vacant triply coordinated oxygen site next to one Ti and one Al atom in HfO2 with Δμ(O) set to −0.4 eV by VASP (HSE06 single points, Freysoldt) (remark: Fermi level 2 eV below the conduction edge) -> formation energy 4.03 eV